We ran r2SCAN+U on orthorhombic Mg<sub>2</sub>VO<sub>3</sub> (space group Immm) and found that its distance to the convex hull is 5 meV/atom and its crystal density is 4.27 g/cm³.

We ran HSE06+SOC on hole transport in tetragonal Cu<sub>2</sub>BeSnTe<sub>4</sub> (space group I-4) and found that its absolute Seebeck coefficient S(T = 300 K) at doping level N = 1e+18 cm⁻³ is 397 uV/K, its absolute Seebeck coefficient S(T = 300 K) at doping level N = 1e+19 cm⁻³ is 224 uV/K, its absolute Seebeck coefficient S(T = 300 K) at doping level N = 1e+20 cm⁻³ is 88 uV/K and its absolute Seebeck coefficient S(T = 300 K) at doping level N = 1e+21 cm⁻³ is 30 uV/K.

We ran r2SCAN+rVV10 on Tl2CS3 (space group C2/c) and found that its specific heat capacity at constant volume c<sub>V</sub> (T = 298 K) is 0.245 J/(g K).

When monoclinic Ni<sub>2</sub>MnPtO<sub>8</sub> (space group P2/m) (at 300 K) is calculated with r2SCAN+U (remark: metallic, and in good metals electrons carry most of the heat; the lattice part leaves out scattering by electrons, so may be too high), the κ<sub>L</sub> along a is 14 W/m-K, the lattice contribution to the b-axis thermal conductivity is 22 W/m-K and the κ<sub>lat</sub> (c axis) is 16 W/m-K.

We ran HSE on monoclinic CsVF<sub>4</sub> (space group P2/c) and found that its electronic part of the relative permittivity (ε<sub>el</sub>) is 2.37, its real part of the refractive index is 1.54, its optical birefringence is 0.025, its reflectance R (hν < E<sub>g</sub>) is 0.045 and its electronic polarizability is 7.42 Å³ per formula unit.

We ran r²SCAN on normal spinel MgIn<sub>2</sub>S<sub>4</sub> and found that its vibrational contribution to the free energy at 50 K is 38 meV/atom, its vibrational contribution to the free energy at 100 K is 35 meV/atom, its vibrational contribution to the free energy at 200 K is 19 meV/atom, its vibrational contribution to the free energy at 298 K is -7 meV/atom, its vibrational contribution to the free energy at 600 K is -128 meV/atom and its vibrational contribution to the free energy at 1000 K is -348 meV/atom.

When monoclinic Ag<sub>2</sub>HgSiTe<sub>2</sub>Se<sub>2</sub> (space group C2) is calculated with r2SCAN+rVV10, the closest Si–Se contact distance is 2.28 angstrom, the closest Si–Te contact distance is 2.55 angstrom, the closest Ag–Se contact distance is 2.59 angstrom and the closest Hg–Te contact distance is 2.78 angstrom.

We ran r2SCAN+U and HSE06 on double perovskite La<sub>2</sub>CoFeO<sub>6</sub> (space group R-3) and found that its largest ω<sub>LO</sub> among the polar modes is 689 cm-1.

When cubic ZnMnCr<sub>4</sub>S<sub>8</sub> (space group F-43m) is calculated with r²SCAN, the mean force-constant self-term for Zn is 97 N/m, the mean force-constant self-term for Mn is 126 N/m, the mean force-constant self-term for Cr is 197 N/m and the mean force-constant self-term for S is 154 N/m.

We ran r2SCAN+U on monoclinic ScV<sub>2</sub>O<sub>6</sub> (space group Cm) (remark: without LO-TO splitting) and found that its top zone-centre optical mode is 896 cm-1.

When Co10Ge3O16 (space group R-3m) (at 300 K) is calculated with r2SCAN+U, the a-axis lattice thermal conductivity of a single 100 nm grain is 6.1 W/m-K, the grain-interior phonon thermal conductivity parallel to b at 100 nm grain size is 6.1 W/m-K and the lattice thermal conductivity κ<sub>L</sub> of an individual 100 nm crystallite along the c axis is 5.7 W/m-K.

When mobile electrons in orthorhombic La<sub>4</sub>O<sub>4</sub>Se<sub>2</sub>S (space group Amm2) is calculated with r2SCAN+SOC, the highest power factor normalised by the relaxation time at 300 K is 14 ×10¹⁰ W/(m K² s), the highest power factor normalised by the relaxation time at 600 K is 39 ×10¹⁰ W/(m K² s) and the highest power factor normalised by the relaxation time at 900 K is 62 ×10¹⁰ W/(m K² s).

We ran r2SCAN+rVV10 on W2MoSe2S4 (space group P-6m2) and found that its dν/dP of the highest-wavenumber mode is 3.7 cm-1/GPa, its Grueneisen coefficient of the highest-lying vibrational mode is 0.31, its minimum mode Grüneisen parameter for frequencies at or above 50 cm-1 is 0.16 and its bulk modulus is 36 GPa.

We ran r2SCAN+rVV10 and r2SCAN on chalcopyrite LiInSe<sub>2</sub> (space group I-42d) and found that its elastic stiffness C11 is 45.3 GPa, its elastic stiffness C12 is 28.0 GPa, its elastic stiffness C13 is 32.1 GPa, its elastic stiffness C33 is 51.6 GPa, its elastic stiffness C44 is 22.6 GPa and its elastic stiffness C66 is 19.4 GPa.

When hole transport in orthorhombic Cs<sub>2</sub>SiP<sub>2</sub> (space group Ibam) is calculated with r2SCAN+SOC, the absolute Seebeck coefficient S(T = 300 K) at doping level N = 1e+18 cm⁻³ is 495 uV/K, the absolute Seebeck coefficient S(T = 300 K) at doping level N = 1e+19 cm⁻³ is 300 uV/K, the absolute Seebeck coefficient S(T = 300 K) at doping level N = 1e+20 cm⁻³ is 130 uV/K and the absolute Seebeck coefficient S(T = 300 K) at doping level N = 1e+21 cm⁻³ is 46 uV/K.

We ran r2SCAN+U on Mg3NiO4 (space group Cmmm) and found that its 1D u<sub>rms</sub>(Mg) at 298 K is 0.063 angstrom, its 1D u<sub>rms</sub>(Ni) at 298 K is 0.058 angstrom and its 1D u<sub>rms</sub>(O) at 298 K is 0.063 angstrom.

When mobile electrons in brannerite-type MgV<sub>2</sub>O<sub>6</sub> is calculated with HSE06+SOC, the absolute Seebeck coefficient S(T = 300 K) at doping level N = 1e+18 cm⁻³ is -756 uV/K, the absolute Seebeck coefficient S(T = 300 K) at doping level N = 1e+19 cm⁻³ is -558 uV/K, the absolute Seebeck coefficient S(T = 300 K) at doping level N = 1e+20 cm⁻³ is -360 uV/K and the absolute Seebeck coefficient S(T = 300 K) at doping level N = 1e+21 cm⁻³ is -170 uV/K.

When hexagonal BaGeO<sub>3</sub> (space group P-62m) is calculated with r²SCAN, the static relative permittivity is 8.9.

When monoclinic Rb<sub>3</sub>FeO<sub>3</sub> (space group C2/m) is calculated with r2SCAN+U and HSE06, the electronic part of the relative permittivity (ε<sub>el</sub>) is 2.99, the ionic part of the relative permittivity is 6.17, the real part of the refractive index is 1.73, the optical birefringence is 0.131, the reflectance R (hν < E<sub>g</sub>) is 0.071 and the electronic polarizability is 13.5 Å³ per formula unit.

When mobile electrons in triclinic Ca(HSeO<sub>3</sub>)<sub>2</sub>·H<sub>2</sub>O (space group P-1) is calculated with HSE06+SOC, the absolute Seebeck coefficient S(T = 600 K) at doping level N = 1e+18 cm⁻³ is -668 uV/K, the absolute Seebeck coefficient S(T = 600 K) at doping level N = 1e+19 cm⁻³ is -470 uV/K, the absolute Seebeck coefficient S(T = 600 K) at doping level N = 1e+20 cm⁻³ is -273 uV/K and the absolute Seebeck coefficient S(T = 600 K) at doping level N = 1e+21 cm⁻³ is -93 uV/K.

When monoclinic ScSbS<sub>3</sub> (space group P2<sub>1</sub>/m) is calculated with HSE06+SOC, the Seebeck coefficient along the maximum-conductivity direction at zero doping and T = 600 K is -644 uV/K, the Seebeck coefficient along the maximum-conductivity direction at zero doping and T = 900 K is -410 uV/K, the S (undoped, second-best conducting axis, 600 K) is 700 uV/K, the S (undoped, second-best conducting axis, 900 K) is 485 uV/K, the thermopower S at 600 K (undoped, direction of third-highest electrical conductivity) is 950 uV/K and the thermopower S at 900 K (undoped, direction of third-highest electrical conductivity) is 680 uV/K.

We ran PBEsol+U on orthorhombic Ti<sub>3</sub>RuO<sub>8</sub> (space group Immm) (remark: has imaginary modes; without LO-TO splitting) and found that its top zone-centre optical mode is 786 cm-1.

When La4MnSi3O13 (space group P63) (at 600 K) is calculated with r2SCAN+U, the phonon frequency at 50% of cumulative κ<sub>lat</sub> (grain size 100 nm) is 55 cm-1 and the phonon frequency at 90% of cumulative κ<sub>lat</sub> (grain size 100 nm) is 392 cm-1.

We ran r2SCAN and r2SCAN+rVV10 on hexagonal ZrSe<sub>2</sub> (space group P6<sub>3</sub>mc) and found that its largest ω<sub>LO</sub> among the polar modes is 263 cm-1.